Simulation summary

Compound, Symmetry, System, Method, Density of states within about 0.4 eV of the Fermi energy [states/eV per atom]
Ba4Mg3Ag, P4/mmm, "substitutional Pb on the Mg site (14-fold site), site fraction 1/12", r2SCAN+SOC, 0.871